At the DFT-HSE06 level, BiO9V3 (space group C2/m, #12) shows a theoretical E_gap with SO coupling of 2.53 eV.

According to DFT-r2SCAN, LaBi7Sc8O24 (space group R3) has a heat of formation of -2.7 eV/atom.